First-principles data

Within r2SCAN meta-GGA, Cs$_{3}$Ir$_{2}$O$_{6}$ (R$\bar{3}$) is found to have a magnetization M of 0.00 μB/atom.

C$_{20}$H$_{20}$I$_{3}$N$_{4}$O$_{2}$Re (P$\bar{1}$) was studied in HSE06 hybrid DFT, where its calculated band gap equals 2.69 eV.